- orthorhombic Y3Rh4As4 (Immm): DFT-r2SCAN interband contribution to ε2 at 0.5 eV 34, interband contribution to ε2 at 0.75 eV 28, interband contribution to ε2 at 1 eV 25, interband contribution to ε2 at 1.25 eV 20, interband contribution to ε2 at 1.5 eV 16, interband contribution to ε2 at 2 eV 17
- orthorhombic La3NbO7 (C222_1): r2SCAN shifted to the HSE06 gap static refractive index n(0) 2.08, optical dielectric constant 4.31, index of refraction at 589 nm 2.13, static electronic birefringence 0.039, double refraction for 589 nm light 0.044, Abbe number Vd 31
- monoclinic RbAgPu2Br8 (P2/m): DFT-HSE06 calculated band gap 3.04 eV
- trigonal CsAgFe2Br8 (P-3): r2SCAN+U+rVV10 net magnetization 0.00 μB per atom
- monoclinic C2H5NaO6P2Zn (P2_1/c): r2SCAN+rVV10 shifted to the HSE06 gap b-axis refractive index at 589 nm 1.60, RI at 589 nm (8° from the c axis) 1.60, n(589 nm) nearly ⊥ bc 1.62
- full-Heusler Fe2TaGa: DFT-r2SCAN dip position in the reflection spectrum 480 nm, reflectance at the dip minimum 42 %
- 2H-AuAlO2: DFT-r2SCAN mh* (ab plane) 0.72 m₀, c-axis hole effective mass 3.4 m₀
- orthorhombic YSn3 (Amm2): DFT-r2SCAN Y 4d contribution to N(EF) in states per eV per Y atom 0.56, Sn 5s contribution to N(EF) in states per eV per Sn atom 0.046, Sn 5p contribution to N(EF) in states per eV per Sn atom 0.34